Calculated properties

formula	symmetry	system	method	remark	isotropic ²⁹Si hyperfine parameter A_iso [MHz]	axial spin-dipolar term b of the ²⁹Si A-tensor (A∥ = a_iso + 2b) [MHz]
Si-I	-	Sb_Si-C_i associate, charge 0, spin 1/2, about Cs symmetry, nucleus: Si with 1 C at 1.77 Å, 2 Si at 2.31 Å and 1 Sb at 2.67 Å, 2.74 Å from the atom with the most spin	r²SCAN on HSE06 geometries	the isotropic part lacks core polarization	-28.8	0.37
β-Si3N4	P63/m	Al_Si-O_i associate, charge +1, spin 1, about C1 symmetry, nucleus: Si with 4 N at 1.71 to 1.78 Å, 1.78 Å from the atom with the most spin	r²SCAN on HSE06 geometries	the isotropic part lacks core polarization	10.8	-0.17
4H-SiC	P63mc	Mg on Si's site next to a vacancy of Si, 4H polytype, charge +1, spin 3/2, on the quasi-cubic site of Si and the quasi-cubic site of Si, about C1 symmetry, nucleus: Si with 4 C at 1.85 to 1.90 Å, 1.85 Å from the atom with the most spin	HSE	a state with opposed spins is lower; the ground state is unsure; the isotropic part lacks core polarization	18.7	0.48
sinoite (Si2N2O)	-	V_O-V_O associate, charge -1, spin 1/2, about Cs symmetry, nucleus: Si with 1 O at 1.64 Å and 3 N at 1.72 to 1.73 Å, 3.07 Å from the atom with the most spin, mean of 2 alike	DD-PBE0 on HSE06 geometries	the isotropic part lacks core polarization	-56.7	-2.33
zinc-blende SiGe	F-43m	vacancy of Ge, an ordered alloy, charge -1, spin 1/2, about Cs symmetry, nucleus: Si with 4 Ge at 2.40 Å, 4.1 Å from the atom with the most spin, mean of 2 alike	r²SCAN on HSE06 geometries	a lower, rearranged state exists; the state is in doubt; the ground state is unsure; the isotropic part lacks core polarization	-13.9	-2.64
alpha-quartz SiO2	-	Mg_Si-N_O associate, charge 0, spin 1/2, about C1 symmetry, nucleus: Si with 3 O at 1.59 to 1.62 Å and 1 N at 1.79 Å, 1.79 Å from the atom with the most spin	HSE	the isotropic part lacks core polarization	33.1	-1.34